DFT results

| formula | method | surface energy σ [J m⁻²] | measured |
|---|---|---|---|
| wurtzite GaAs(11-20) slab | r2SCAN+rVV10 | 0.76 | GaAs (zinc-blende, F-43m): surface energy = 0.86 J/m² ((110) face) |